Sr3TiFe2O9 (space group P4/mmm, no. 123), +1.6% uniaxial strain along [110], other dimensions held; TASK; net moment 0.53 μB per atom
Sc3Co4Hg (space group R-3m, no. 166), on the lattice of Sc3Co4Zn; PBEsol; density of states within about 0.2 eV of the Fermi level 0.524 states/eV per atom